{"formula": "orthorhombic Hg₂MgS₃", "sg": "Imm2, orthorhombic", "xc": "PET-MAD-S 1.6 (machine-learned potential)", "minimum optical phonon frequency ω_min at the Γ point (imaginary modes negative) [cm-1]": 25.30}
{"formula": "monoclinic F₂H₂Sn", "sg": "P2₁, monoclinic", "case": "two-dimensional (2D) nanosheet, 2L", "xc": "rVV10", "remark": "doubtful", "me* [mₑ]": 1.97}
{"formula": "trigonal Ge₂SSn₄Te₅", "sg": "P3m1, trigonal", "case": "neutral tin vacancy (VSn) (site 1 of 4), 36 atoms per supercell, pure elements as reference", "xc": "PET-OMat-S (machine-learned potential)", "formation energy [eV]": 0.15}
{"formula": "Sr2CaAs2O8", "sg": "R-3m", "xc": "GW (G₀W₀@r²SCAN)", "calculated VBM–CBM gap [eV]": 7.04}
{"formula": "tetragonal Ni₂RuW", "sg": "P4/mmm, tetragonal", "case": "neutral antisite nickel on the ruthenium sublattice (NiRu), supercell size: 32 atoms", "xc": "r2SCAN", "mean outward relaxation of the nearest neighbours around the defect [Å]": -0.029, "greatest distance moved by any host atom [Å]": 0.040}
{"formula": "monoclinic Ag₃Mg₂Sc₃", "sg": "C2/m, monoclinic", "xc": "r2SCAN", "remark": "doubtful: the average over energy may be far from the value at the Fermi level itself, and can even change the other way", "mean density of states in a window of roughly ±0.4 eV centred on EF [states/eV per atom]": 0.758}
{"formula": "Po2SO3", "sg": "Pn-3m", "xc": "r2SCAN", "crystal density [g/cm^3]": 8.381, "mean nearest-neighbour distance [Å]": 2.521, "unit cell dimension a [Å]": 5.822, "mean nearest-neighbour (NN) distance of oxygen for a coordination number of 4 [Å]": 2.521, "mean nearest-neighbour (NN) distance of sulfur for a coordination number of 4 [Å]": 2.521}
{"formula": "YC2", "sg": "C2/m", "case": "neutral C vacancy (next to 1 C), 24-atom cell, Y-rich", "xc": "r2SCAN", "formation energy [eV]": 0.39}
{"formula": "CdZn4Se2Te3", "sg": "R3m", "case": "(11-20) surface, 4.2 Å film", "xc": "PBEsol", "E_surf [J/m2]": 0.23}
{"formula": "cubic CoCrFeGa", "sg": "F4̄3m, cubic", "case": "(110) surface, 4.0-Å-thick slab", "xc": "r2SCAN", "remark": "doubtful", "net magnetic moment μ [μ_B/atom]": 0.02}
{"formula": "Ag12InSn3", "sg": "P4/mmm", "case": "neutral Ag vacancy (site 4 of 5), 32-atom cell, from the pure elements", "xc": "PBEsol", "formation energy [eV]": 0.60}
{"formula": "ZrVSe4", "sg": "P2/m", "case": "As substituting for Se (next to 1 V and 2 Zr), 25% As", "xc": "r²SCAN+SOC", "mean density of states in a window of roughly ±0.4 eV centred on EF [states/eV per atom]": 0.483, "total spin moment per cell [μ_B]": 0.579, "largest single-site spin moment (m_max) [μ_B]": 0.994, "maximum magnitude of the site-projected orbital moment [μ_B]": 0.026}
{"formula": "monoclinic Fe₄MnNi₂Pt₃", "sg": "C2/m, monoclinic", "case": "cobalt substitutional on nickel (CoNi), substitution level 1/6", "xc": "MACE-MPA-0 (machine-learned potential)", "ΔE_sub [eV]": 0.19}
{"formula": "tetragonal CoPdTiZr", "sg": "P4mm, tetragonal", "xc": "PBEsol", "volume [Å3/atom]": 15.2}
{"formula": "Zr3TiRh4", "sg": "P4/mmm", "case": "(110) surface, 8.8 Å film", "xc": "PBEsol", "vacuum work function [eV]": 4.01}
{"formula": "Zn7S3Se4", "sg": "Imm2", "xc": "HSE06", "calculated VBM–CBM gap [eV]": 2.58}
{"formula": "tetragonal GeMn₂Ta", "sg": "P4/mmm, tetragonal", "case": "gallium substitutional on germanium (GaGe), doped with 25% gallium", "xc": "PBEsol+DMFT", "maximum long-time d-shell magnetic moment in the paramagnetic phase [μ_B]": 0.634, "largest instantaneous d-electron local moment [μ_B]": 1.951}
{"formula": "monoclinic CdMg₂S₄Zn", "sg": "Cm, monoclinic", "xc": "HSE06", "me* [mₑ]": 0.23}
{"formula": "rhombohedral InLaPdPt", "sg": "R3m, rhombohedral", "case": "(112̄0) surface, 4.6-Å-thick slab", "xc": "r²SCAN+SOC", "vacuum work function [eV]": 3.82}
{"formula": "monoclinic SnCl₂ (stannous chloride)", "sg": "C2/m, monoclinic", "case": "neutral interstitial copper (Cuᵢ), supercell size: 27 atoms", "xc": "BEEF-vdW", "total spin moment per cell [μ_B]": 1.001, "largest single-site spin moment (m_max) [μ_B]": 0.216}
{"formula": "monoclinic ordered In₀.₁₂₅Al₀.₈₇₅N", "sg": "Cm, monoclinic", "case": "neutral nitrogen interstitial (Nᵢ), supercell size: 32 atoms", "xc": "DD-r²SCANH", "remark": "doubtful", "calculated widest DOS gap near the Fermi level EF [eV]": 3.002}
{"formula": "Lu2TaNbO8", "sg": "P2", "case": "Zr substituting for Lu (site 2 of 2), 1 in 4", "xc": "r²SCAN+rVV10", "calculated widest DOS gap near the Fermi level EF [eV]": 3.514, "calculated highest occupied to lowest unoccupied eigenvalue gap [eV]": 0.000}
{"formula": "In₂IrSr", "case": "thin (001)-oriented layer, ≈8-Å-thick layer", "xc": "PBEsol", "unit cell dimension a [Å]": 4.311, "b-axis length [Å]": 10.87, "mean nearest-neighbour distance [Å]": 2.791, "thickness between the outermost atoms [Å]": 6.962}
{"formula": "tetragonal FeHf₂In", "sg": "P4/mmm, tetragonal", "case": "(110) surface, 10.7-Å-thick slab", "xc": "mBEEF", "calculated VBM–CBM gap [eV]": 0.00}